First-principles data

Crystal	Case	Method	Remark	Shortest Hf–O bond [Å]	Maximum Hf–O bond length [Å]	Hafnium–oxygen bond distance to the adsorbate [Å]
clean monoclinic HfO2(-111) surface	surface Hf atom (bonded to 6 O, and to O of the adsorbate; 1.3 Å below the adsorbate-free surface's top heavy atom) beside intact adsorbed EtCOOH, coverage 0.76 per nm²	r2SCAN+rVV10	at best metastable, as a reacted form is lower; a bond of the surface opens	2.03	2.19	2.21